{"formula": "Sc₂HfCO₂", "sg": "P6₃/mmc, No. 194", "case": "(10-10) surface", "xc": "r2SCAN", "surface formation energy [J/m^2]": 1.6}
{"formula": "KTaP2", "sg": "I-42d", "case": "(112) surface", "xc": "r2SCAN", "remark": "may be polar", "surface formation energy [J/m^2]": 0.7}
{"formula": "Ni₂GaSi", "sg": "P2₁/m, No. 11", "case": "(11-1) surface, spin-restricted", "xc": "PBEsol", "surface formation energy [J/m^2]": 1.7}
{"formula": "Ga₄SnSb₂Te", "sg": "I-42m, No. 121", "case": "(102) surface", "xc": "r2SCAN", "surface formation energy [J/m^2]": 0.6}
{"formula": "KTiO(OH)₃", "sg": "R-3, No. 148", "case": "(10-11) surface", "xc": "r2SCAN", "surface formation energy [J/m^2]": 0.3}
{"formula": "Li₁₆Zn₈Al₁₆Se₃₇S₂", "sg": "P1, No. 1", "case": "(11-1) surface", "xc": "r2SCAN+rVV10", "remark": "perhaps lowered by a distortion", "surface formation energy [J/m^2]": 0.7}
{"formula": "Li₂TlMgSbSe₄", "sg": "Cm, No. 8", "case": "(001) surface", "xc": "r2SCAN+rVV10", "remark": "may be polar", "surface formation energy [J/m^2]": 0.4}
{"formula": "Ni4GaP", "sg": "Pmc21", "case": "(011) surface, no spin", "xc": "r2SCAN", "surface formation energy [J/m^2]": 1.7}